DFT results

Formula  Symmetry  System  Method  Remark  Result
Ti$_2$AlC MAX phase  -  Mo-for-Ti substitution (Mo$_\text{Ti}$), 1/16 substitution  HSEsol  -  density of states within about 0.4 eV of the Fermi level 0.290 states/eV per atom
HfNb$_2$Ir$_9$  P$\bar{3}$m1, no. 164  -  r2SCAN  -  density of states within about 0.4 eV of the Fermi level 0.444 states/eV per atom; shear modulus (Hill average) 204.3 GPa; Young's modulus (Hill average) 507.0 GPa; energy of mixing from NbIr3 and HfIr3 in the Pm-3m structure -15.23 meV/atom; Poisson's ratio (Hill average) 0.241; longitudinal speed of sound in a polycrystal 5.561 km/s
D022 TiAl$_3$  -  -  r2SCAN  -  density of states within about 0.4 eV of the Fermi level 0.423 states/eV per atom
TaVGe  P$\bar{6}$2m, no. 189  -  LDA  -  density of states within about 0.4 eV of the Fermi level 0.894 states/eV per atom; spin polarisation near the Fermi level -6.37 %; largest spin moment on one atom 0.715 μB
Mg$_9$Si$_5$  P6$_3$/m, no. 176  Au-for-Mg substitution (Au$_\text{Mg}$) (4-fold site), 1/18 substitution  r2SCAN+SOC  -  density of states within about 0.4 eV of the Fermi level 0.209 states/eV per atom
Zr$_5$CoPb$_3$  P6$_3$/mcm, no. 193  Ni-for-Co substitution (Ni$_\text{Co}$), 1/4 substitution  PBEsol  -  density of states within about 0.4 eV of the Fermi level 0.885 states/eV per atom
Cr4AgZnTe2Se6  R3m  -  r2SCAN+rVV10  -  density of states within about 0.4 eV of the Fermi level 0.285 states/eV per atom; spin polarisation near the Fermi level 41.90 %; largest spin moment on one atom 3.113 μB
ε-Fe$_5$Al$_8$  -  Au-for-Al substitution (Au$_\text{Al}$) (12-fold site), 1/16 substitution  r2SCAN  -  density of states within about 0.4 eV of the Fermi level 0.451 states/eV per atom; spin polarisation near the Fermi level -59.18 %; largest spin moment on one atom 2.269 μB
BaZrP$_2$  R$\bar{3}$m, no. 166  -  r2SCAN  doubtful: the average over energy may be far from the value at the Fermi level itself, and can even change the other way  density of states within about 0.4 eV of the Fermi level 0.164 states/eV per atom
Ti$_2$Pt$_3$S$_5$Se$_5$  P3m1, no. 156  neutral antisite S on the Ti sublattice (S$_\text{Ti}$) (next to 6 S), simulation box of 45 atoms  GFN1-xTB (tight binding)  -  density of states within about 0.4 eV of the Fermi level 0.684 states/eV per atom
La$_2$Pd$_3$TiSn$_4$  C222, no. 21  Bi-for-Sn substitution (Bi$_\text{Sn}$) (site 2 of 3), 1/12 substitution  vdW-DF2  -  density of states within about 0.4 eV of the Fermi level 0.606 states/eV per atom
Nb$_2$WMoSe$_8$  P$\bar{6}$m2, no. 187  -  GFN1-xTB (tight binding)  -  density of states within about 0.4 eV of the Fermi level 0.568 states/eV per atom